{"compound": "melt-quenched amorphous InGaZnO4 (quench rate 270 K/ps)", "system": "In atom (bonded to 4 O and 1 H; to 5 O without the defect; 2.19 Å from the defect) at an O vacancy holding two H (charge +2; as one H on metal and a hydroxyl; the missing O was bonded to 2 In, 1 Ga and 1 Zn; nearest metals Ga at 1.7 Å, Zn at 2.2 Å, In at 2.3 Å, In at 2.3 Å and In at 3.7 Å)", "method": "r²SCAN", "remark": "such values missed their lab check, which had only other elements; a learned potential made the glass; the sign means little, as η is near 1", "¹¹⁵In nuclear quadrupole coupling constant (C_Q) [MHz]": -100, "EFG tensor asymmetry": 0.97}